Calculated properties

## Cd2F8KMo (space group P2/m)
r2SCAN+U results
electron band mass: 0.60 m_e

## CoTi3V2(PO4)6 (space group P1)
r2SCAN+U results
m_e* along [111]: 7.9 m_e
electron effective mass at 18° from [1−10]: 30 m_e
electron effective mass at 12° from [10−1]: 31 m_e

## PbYCuSe3 (space group Cmcm)
r2SCAN results
per-atom electron population of the occupied Se(4p) states: 4.7
occupied Se 4p band center relative to the valence band maximum: -2.72 eV

## AlCoGaO4 (space group P4_122)
r2SCAN+U results
per-atom electron population of the occupied Al(3p) states: 0.6
occupied Al 3p band center relative to the valence band maximum: -4.45 eV
per-atom electron population of the occupied O(2p) states: 5.1
occupied O 2p band center relative to the valence band maximum: -3.47 eV

## AlBa3ClS4 (space group Pnma)
r2SCAN+rVV10 results
effective electron mass in the c direction: 0.79 m_e
a-axis electron effective mass: 0.93 m_e
m_e*[010]: 0.97 m_e

## Tb5Mg24 (space group I-43m)
r2SCAN results
color coordinate L*: 87
a*: 5
CIE 1976 b* coordinate: 0.00
CIE 1976 a,b chroma: 5

## CuNi2Pt3 (space group P4/mmm)
r2SCAN results
net spin moment: 0.5 μ_B/atom

## Ca2Al5 (space group C2/m)
r2SCAN results
bulk elastic modulus: 56 GPa

## BrLi6O5P (space group F-43m)
r2SCAN with spin–orbit coupling results
Δ_SO: 0.12 eV
valence-band spin splitting Δ_v: 0.00 meV
conduction band spin-splitting energy: 0.00 meV

## As2Ni3Y (space group P-3m1)
r2SCAN results
small-sphere absorption in water over the 400–700 nm range: 19 μm²/μm³
small-sphere absorption in water over the 700–1350 nm range: 9.9 μm²/μm³

## Au4NiSc5 (space group P4/mmm)
r2SCAN results
modulus of rigidity: 40.7 GPa
Young's modulus E: 109 GPa
Poisson's coefficient ν: 0.34
ρ: 9.55 g/cm³
modulus of hydrostatic compression: 116 GPa
elastic anisotropy index Aᵁ: 0.24

## BrCeHI (space group P-3m1)
r2SCAN+rVV10 shifted to the HSE06 gap results
direct absorption onset at α = 1 μm⁻¹: 3.84 eV
calculated offset of the absorption onset above the band gap: 0.02 eV
direct absorption onset at α = 10 μm⁻¹: 6.12 eV
589 nm absorption coefficient due to k-conserving transitions: 0.00 per μm
ideal solar cell efficiency η (thickness L = 0.5 μm, direct absorption): 0.2 %

## V3Rh (space group Immm)
r2SCAN results
NN V–V separation: 2.54 Å
distance between the nearest vanadium and rhodium atoms: 2.59 Å

## FMnRaSb (space group P4/nmm)
HSE06 results
calculated smallest valence-to-conduction band separation at the same k-point: 1.63 eV
calculated E_gap with SO coupling: 1.51 eV

## Li2Sr6Cr2ON8 (space group P-1)
r2SCAN results
V_zz at the Li nucleus: 0.21 ×10²¹ V/m²
lithium electric field gradient (EFG) asymmetry parameter: 0.49
Li quadrupolar coupling constant C_Q (absolute value): 0.208 MHz
highest nuclear quadrupole resonance frequency of lithium: 0.108 MHz
V_zz at the Cr nucleus: 1.07 ×10²¹ V/m²
chromium electric field gradient (EFG) asymmetry parameter: 0.60

## V2RhGe (space group P21/m)
r2SCAN results
volume per atom: 14 Å³/atom

## MgMn3Ru3P4 (space group P-6m2)
r2SCAN results
Bader partial charge averaged over Mg sites: 1.67 e
Bader partial charge averaged over Mn sites: 0.81 e
Bader partial charge averaged over Ru sites: -0.29 e
Bader partial charge averaged over P sites: -0.81 e

## BiCr2Pd9 (space group P4/mmm)
r2SCAN results
density of states at the Fermi level with spin-orbit coupling: 0.98 per eV per atom

## CoLa2O5 (space group P1)
r2SCAN+U results
E_f: -2.7 eV/atom

## Ge3As2Te6 (space group R-3m)
r2SCAN+rVV10 results
modulus of rigidity: 29.5 GPa
Young's modulus E: 71.4 GPa
Poisson's coefficient ν: 0.21
ρ: 6.31 g/cm³
modulus of hydrostatic compression: 38.2 GPa
elastic anisotropy index Aᵁ: 1.3
experimental value: density = 6.29 g/cm³ (trigonal, X-ray density)

## CdS4SnTl2 (space group I-42m)
r2SCAN+rVV10 results
∂E_g/∂p: -71.7 meV/GPa
calculated hydrostatic deformation potential of the gap (dE_g/dlnV): 2.40 eV
calculated volume deformation potential of the minimum direct band gap: 2.40 eV
modulus of hydrostatic compression: 33.5 GPa

## HgISb (space group C2/m)
r2SCAN+rVV10 results
I quadrupolar coupling constant C_Q (absolute value): 355 MHz
highest nuclear quadrupole resonance frequency of iodine: 107 MHz

## Sc2NiAs (space group Amm2)
r2SCAN results
V_zz at the Ni nucleus: -1.36 ×10²¹ V/m²
nickel electric field gradient (EFG) asymmetry parameter: 0.54
Ni quadrupolar coupling constant C_Q (absolute value): 5.32 MHz
highest nuclear quadrupole resonance frequency of nickel: 2.79 MHz
V_zz at the As nucleus: -4.36 ×10²¹ V/m²
arsenic electric field gradient (EFG) asymmetry parameter: 0.20

## CaMnO6Te (space group P-31c)
HSE06 results
calculated smallest valence-to-conduction band separation at the same k-point: 4.32 eV
calculated E_gap with SO coupling: 4.32 eV

## C13H14ClN (space group P2_1)
r2SCAN+rVV10 results
electron band mass: 4.60 m_e

## AuPt3Th4 (space group Imm2)
r2SCAN results
small-sphere absorption in water over the 400–700 nm range: 22 μm²/μm³
small-sphere absorption in water over the 700–1350 nm range: 5.5 μm²/μm³

## Ga2Ti3W (space group P4/mmm)
r2SCAN results
total spin magnetic moment with spin-orbit coupling: 0.63 μB per formula unit

## CrRuO4 (space group Cmmm)
r2SCAN+U results
Fermi-level density of states: 0.34 per eV per atom

## IrMg2Ni (space group P4/mmm)
r2SCAN results
Ni quadrupolar coupling constant C_Q (absolute value): 6.32 MHz
highest nuclear quadrupole resonance frequency of nickel: 3.16 MHz

## ordered Rb0.5K0.5CuF4 (space group I-4)
r2SCAN results
per-atom electron population of the occupied F(2p) states: 5.6
occupied F 2p band center relative to the valence band maximum: -1.98 eV

## K3Ba2NpSe6 (space group C2/m)
r2SCAN+rVV10 results
net spin moment: 0.0 μ_B/atom

## Al3AuPd2 (space group P4/mmm)
r2SCAN results
Bader partial charge averaged over Pd sites: -1.82 e
Bader partial charge averaged over Au sites: -1.78 e
Bader partial charge averaged over Al sites: 1.81 e